DFT results

formula; symmetry; theory; EFG tensor eigenvalue Vzz for Pt [×10²¹ V/m²]; quadrupole asymmetry parameter for platinum
HfNiPtCu; I-4m2; DFT (r2SCAN); 2.55; 0.00